Simulation summary

Formula	Space group	System	Theory	Remark	Result	measured
HfW3N2	P4mm	C substituting for N (next to 4 Hf and 2 W), 1 in 8	r2SCAN	-	electronic DOS in a window of about ±0.4 eV centered on the Fermi energy 0.316 states/eV per atom	-
ZnSe	R3m	(11-20) surface, 4.0 Å film	LDA	doubtful: it includes the strain energy of another functional's geometry	E_surf 0.41 J m⁻²	ZnSe (F-43m): surface energy 0.6 J/m² ((110) face, fracture energy, fracture experiments)